Simulation summary

* YbCuSb [P63mc], (11-20) surface, 4.5 Å film: PBEsol electron affinity 3.28 eV
* Ga₂STe₂ [Imm2, #44], (100) facet, 10.3 Å film: HSEsol+SOC electron affinity 3.70 eV